SrYF5 [C2/c], Hf on Y's site by HSE -> transition level above valence band (+1/0) 7.88 eV, transition level below conduction band (+1/0) 1.60 eV, transition level above valence band (0/-1) 9.25 eV, transition level below conduction band (0/-1) 0.24 eV
fcc Fe [Fm-3m], (110) surface, ending in Fe over Fe by r²SCAN -> moment within spheres of topmost atoms (Fe) 3.13 μB
Ge3NiY [No. 65], diffusion of interstitial Ge, path: the easiest that leads in all three directions by r2SCAN on a learned potential's paths -> migration barrier in all three directions 1.98 eV
BaCuF4 [No. 36], (110)-oriented surface, F termination above Ba, from the bulk band edges by HSE -> ionization potential 6.55 eV
ordered In0.875Al0.125As [No. 216], point defect As_Al by r2SCAN+rVV10 with HSE06 band edges (remark: further charges may be stable) -> zero phonon line (hole capture at charge 0) 0.39 eV, relaxation energy (hole capture at charge 0) 0.13 eV, mean phonon energy (hole capture at charge 0) 19 meV, lower bound on the Huang Rhys factor (hole capture at charge 0) 6.6, classical barrier to nonradiative capture (hole capture at charge 0) 0.14 eV, emission peak if radiative (hole capture at charge 0) 0.27 eV
Ga6Y [No. 125], (201)-oriented surface, half a layer of Ga termination above half a layer of Ga and Ga by r²SCAN -> work function 4.12 eV
La2SnO2S3 [Pnma], (001) surface, ending in half a plane of La4S6 over Sn, from the bulk band edges by r²SCAN -> electron affinity 2.84 eV
GaInO4Zn [No. 10], Mg_Zn–Vac_Ga pair, ordered alloy by HSE (remark: v_Ga can rearrange into a lower defect) -> binding energy (positive if they attract) (Mg_Zn(0) + v_Ga(-3) → Mg_Zn–v_Ga(-3)) 0.01 eV
zircon-type HfO4Si, N_O–P_Si pair by HSE (remark: N_O–P_Si(+6) may not be converged; the host may rearrange around N_O–P_Si(+6)) -> net spin moment (charge +6) 0 μB
paracelsian-type Ga2O8Si2Sr, (010)-oriented surface, O (out of 3 O) termination above GaSiO2, 2 O (out of 3 O) and O, from the bulk band edges by HSE -> ionization potential 9.08 eV
CSi, diffusion of interstitial Cu, 4H, q=+1 by HSE (remark: this method missed its lab check) -> migration barrier (in all three dimensions) 1.64 eV
ordered Mg0.2Cd0.8S [No. 82], point defect Li_Mg, optimal growth conditions for forming the defect by r2SCAN+rVV10 with HSE06 band edges -> formation energy with Fermi level in mid gap 0.37 eV
N3ScW [No. 161], point defect W_i by HSE (remark: further charges may be stable) -> transition level above valence band (+2/+1) 2.43 eV, transition level below conduction band (+2/+1) 0.01 eV, transition level above valence band (+1/0) 2.44 eV, transition level below conduction band (+1/0) 0.00 eV
columbite-type O6V2Zn, point defect Li_Zn, optimal growth conditions for forming the defect by r2SCAN with HSE06 band edges -> formation energy with Fermi level in mid gap 0.71 eV
Ge2Ni2Pr [No. 139], (001)-oriented surface, Ge termination above 2 Ni and, on the other side, Pr termination above Ge by r²SCAN -> mean surface energy 1.40 J/m², mean tensile surface stress averaged over directions 0.4 N/m
zinc-blende SiGe [F-43m], P on Si's site next to interstitial H, an ordered alloy by r²SCAN (remark: P_Si(+1) can rearrange into a lower defect) -> binding energy (positive if they attract) (P_Si(+1) + H_i(-1) → P_Si–H_i(0)) 0.44 eV